[PET-OMat-S (machine-learned potential)] NiPtY (P-62m): bulk modulus = 128 GPa
[SevenNet-0 (machine-learned potential)] GeHf4Sn (P4/mcc): bulk modulus = 116 GPa
[r²SCAN] Ge2LuSc (Pm): bulk modulus = 94 GPa
[GGA-PBEsol] Nb8Pd (Fmmm): bulk modulus = 191 GPa
[r²SCAN] AlCo6Mg3Si2 (Immm): bulk modulus = 175 GPa
[GGA-PBEsol] B2Fe4Nb (Cmmm): bulk modulus = 313 GPa
[PET-MAD-S 1.6 (machine-learned potential)] InPS2Se2 (C2): bulk modulus = 20 GPa
[MACE-MPA-0 (machine-learned potential)] Hf3Sc3Ru4Ni2 (I4/mmm): bulk modulus = 154 GPa
[EAM (force field)] Co4NiPd (Amm2): bulk modulus = 175 GPa
[r²SCAN] CdHg3S2SeTe (Amm2): bulk modulus = 51 GPa
[MACE-MPA-0 (machine-learned potential)] Se2Te2Ti3 (Pm): bulk modulus = 47 GPa
[GGA-PBEsol] Np2Rh9Ta (P-3m1): bulk modulus = 249 GPa
[GGA-PBEsol] HfZr2TiN4 (P-6m2): bulk modulus = 270 GPa
[SevenNet-l3i5 (machine-learned potential)] Ba4LaO5 (I4): bulk modulus = 56 GPa
[PET-OMat-S (machine-learned potential)] Cr3Pd7 (C2/m) (remark: not the ground state): bulk modulus = 137 GPa
[SevenNet-0 (machine-learned potential)] MnRu4V5 (P4/mmm): bulk modulus = 230 GPa
[r²SCAN] Ga2Se2Te (I41md): bulk modulus = 26 GPa
[SevenNet-l3i5 (machine-learned potential)] Ca2Ni (Cmcm): bulk modulus = 31 GPa
[SevenNet-l3i5 (machine-learned potential)] CrPdAg2 (P4/mmm) (remark: doubtful: it relaxed to a cell whose proportions differ from the given one's by over 8%): bulk modulus = 100 GPa
[PET-OMat-S (machine-learned potential)] Y6Ru8BiSb (P2/m): bulk modulus = 124 GPa
[PET-MAD-S 1.6 (machine-learned potential)] AgAuSb (F-43m): bulk modulus = 81 GPa
[r²SCAN] AsBa3Be3H3P2 (R3): bulk modulus = 60 GPa
[MACE-MPA-0 (machine-learned potential)] Mg6OSSi2 (C2/m): bulk modulus = 61 GPa
[PET-OMAD-S (machine-learned potential)] ScAsSe (Pnma): bulk modulus = 87 GPa